Computed values

r²SCAN predicts that Fe$_{4}$PdZr$_{5}$ (space group P4/mmm) has a field gradient Vzz (Pd) of -6.01 ×10²¹ V/m², a field gradient's asymmetry (Pd) of 0.00, a quadrupole coupling size (Pd) of 95.9 MHz and a highest NQR line (Pd) of 28.8 MHz.

r²SCAN gives Fe$_{3}$S (space group I-4) a field gradient Vzz (S) of 1.75 ×10²¹ V/m², a field gradient's asymmetry (S) of 0.75, a quadrupole coupling size (S) of 2.94 MHz and a highest NQR line (S) of 1.60 MHz.